[HSE06@PBE] zinc-blende CdSe (F-43m), (110) surface, 17.2 Å film: theoretical minimum direct band gap = 1.772 eV; vs lab value: bulk CdSe (sphalerite, F-43m): band gap 1.7 eV (300 K, direct)
[revPBE+D3(BJ)] ordered Si0.5Ge2.5N4 (Pm): mixing enthalpy with respect to P63/m Si3N4 and P63/m Ge3N4 = 11.56 meV atom⁻¹
[PBE+rVV10L] Nb2SC MAX phase (remark: doubtful: it includes the strain energy of another functional's geometry): E_f = -0.91 eV atom⁻¹
[optB88-vdW] WVS4 (C2/m), sheet, 3 layers: vacuum work function = 6.12 eV